{"compound": "gas-phase reaction TiCl3(NH2) → TiCl2(NH2) + Cl", "method": "PBE0-D3(BJ)", "Ti-Cl distance to the leaving ligand in the reactant [Å]": 2.193, "total Wiberg-Mayer bond order to the leaving ligand": 0.97, "relaxed force constant of the bond that breaks [N/m]": 244, "Bader charge on the leaving ligand in the reactant [e]": -0.57, "electronic dissociation energy to unrelaxed fragments [kJ/mol]": 424}
{"compound": "gas-phase reaction TiCl3(OEt) → TiCl2(OEt) + Cl", "method": "PBE0-D3(BJ)", "Ti-Cl distance to the leaving ligand in the reactant [Å]": 2.190, "total Wiberg-Mayer bond order to the leaving ligand": 0.99, "relaxed force constant of the bond that breaks [N/m]": 247, "Bader charge on the leaving ligand in the reactant [e]": -0.57, "electronic dissociation energy to unrelaxed fragments [kJ/mol]": 426}
{"compound": "the gas-phase reaction TiF3Cl → TiF3 + Cl", "method": "PBE0-D3(BJ)", "Ti-Cl distance to the leaving ligand in the reactant [Å]": 2.178, "total Wiberg-Mayer bond order to the leaving ligand": 1.03, "relaxed force constant of the bond that breaks [N/m]": 269, "Bader charge on the leaving ligand in the reactant [e]": -0.54, "electronic dissociation energy to unrelaxed fragments [kJ/mol]": 432}
{"compound": "gas-phase reaction Ti(SiH3)Cl3 → Ti(SiH3)Cl2 + Cl", "method": "PBE0-D3(BJ)", "Ti-Cl distance to the leaving ligand in the reactant [Å]": 2.169, "total Wiberg-Mayer bond order to the leaving ligand": 1.04, "relaxed force constant of the bond that breaks [N/m]": 259, "Bader charge on the leaving ligand in the reactant [e]": -0.56, "electronic dissociation energy to unrelaxed fragments [kJ/mol]": 439}
{"compound": "the gas-phase reaction TiCl → Ti + Cl", "method": "PBE0-D3(BJ)", "Ti-Cl distance to the leaving ligand in the reactant [Å]": 2.249, "total Wiberg-Mayer bond order to the leaving ligand": 0.84, "relaxed force constant of the bond that breaks [N/m]": 199, "Bader charge on the leaving ligand in the reactant [e]": -0.72, "electronic dissociation energy to unrelaxed fragments [kJ/mol]": 462}
{"compound": "gas-phase reaction TiCl2(OH)2 → TiCl(OH)2 + Cl", "method": "PBE0-D3(BJ)", "Ti-Cl distance to the leaving ligand in the reactant [Å]": 2.200, "total Wiberg-Mayer bond order to the leaving ligand": 0.96, "relaxed force constant of the bond that breaks [N/m]": 239, "Bader charge on the leaving ligand in the reactant [e]": -0.59, "electronic dissociation energy to unrelaxed fragments [kJ/mol]": 440}